Computed values

monoclinic Ca4NiCu (C2/c, #15) / r²SCAN / crystallographic density D_x 2.77 g/cc
orthorhombic Sr3CaFe4O12 (Amm2, #38) / r²SCAN+U / principal EFG component V_zz at the Ca site -1.08 ×10²¹ V/m² / asymmetry parameter of the electric field gradient at Ca 0.29 / size of the Ca NMR quadrupolar coupling C_Q 1.07 MHz / highest Ca NQR frequency 0.227 MHz / principal EFG component V_zz at the Fe site 0.38 ×10²¹ V/m² / asymmetry parameter of the electric field gradient at Fe 0.68
Na4PaHf3S8 (R-3m) / r²SCAN / Pa spin moment magnitude (with SOC) 0.70 Bohr magnetons
tetragonal MnSn2 (I4/mcm, #140) / r²SCAN / electronic density of states N(E_F) with SO coupling 0.37 per eV per atom
monoclinic K3CdF7 (Cm, #8) / r²SCAN shifted to the HSE06 gap / refractive index at 589 nm in a direction 10° from the a axis 1.39 / index of refraction for b-polarized light (589 nm) 1.39 / refractive index at 589 nm at 50° to the c axis 1.65
Dy2Ni2Al (Immm) / r²SCAN / bare conduction-electron plasma energy E_p 3.95 eV / minimum principal-axis bare plasma energy ħω_p,min 2.85 eV / energy of the lowest plasmon mode 14.53 eV / plasmonic quality factor −ε_1/ε_2 at 633 nm 0.08 / fraction of incident sunlight absorbed by an opaque specimen 39 % / fraction of daylight transmitted by a 10-nm-thick film 25 %
rhombohedral Cu3Zn2 (R-3m, #166) / r²SCAN / plasma frequency 8.83 eV / square root of the mean-square Fermi velocity 11.7 ×10⁵ m/s / bulk resistivity × electron mean free path 7.61 ×10⁻¹⁶ Ω m² / plasma frequency along the direction where it is lowest 8.72 eV / maximum plasma frequency 9.04 eV / electrical resistivity times electron mean free path (ρ·λ) for transport along the best axis 7.45 ×10⁻¹⁶ Ω m²
cubic Rb2BiCuBr6 (Fm-3m, #225) / r²SCAN+rVV10 / volume per atom 32.2 Å³/atom